DFT results

We ran GGA-PBEsol on tetragonal Ti2MnFe (P4/mmm, no. 123) (ordered P4/mmm structure with 67% unlike-atom pairs) and found that its density is 6.849 g/cm³ and its mean distance to the nearest neighbour is 2.533 Å.
When Cs2HfO3 (Cmce) is calculated with r2SCAN meta-GGA, the density is 5.528 g/cm³, the mean distance to the nearest neighbour is 2.290 Å, the lattice constant a is 6.446 Å, the lattice constant b is 12.84 Å, the lattice constant c is 14.29 Å and the shortest distance from Hf to another atom is 1.906 Å.
We ran r2SCAN meta-GGA on triclinic Ta3WB4 (P-1, no. 2) and found that its density is 14.52 g/cm³, its mean distance to the nearest neighbour is 2.123 Å, its lattice constant a is 5.569 Å, its lattice constant b is 5.572 Å and its lattice constant c is 6.515 Å.
We ran r2SCAN meta-GGA on A15 Nb3Al (uniaxially strained by -1.5% along [001]) and found that its density is 7.309 g/cm³, its mean distance to the nearest neighbour is 2.631 Å, its shortest distance from Al to its first shell of neighbours is 2.881 Å, its longest distance from Al to its first shell of neighbours is 2.903 Å and its mean transverse strain is 0.601 %. When unstrained Nb3Al (Pm-3n) is measured, the density is 7.272 g/cm³ (X-ray).